We ran WC on ordered CsPbAs$_{0.5}$P$_{0.5}$ in R3m (1 + 1 superlattice) and found that its calculated band gap is 0.55 eV.

When BaCo$_2$GaAs in Cmme (2 + 2 superlattice) is calculated with r2SCAN (remark: doubtful), the calculated band gap is 0.00 eV.

When La$_4$MgAgPb$_2$ in P4/mmm (1 + 1 superlattice) is calculated with r2SCAN, the calculated band gap is 0.00 eV.

We ran SCAN on Zr2Si in I4/mcm and found that its calculated band gap is 0.00 eV. Measurements on it find a band gap of 0 eV (tetragonal, metallic, no gap).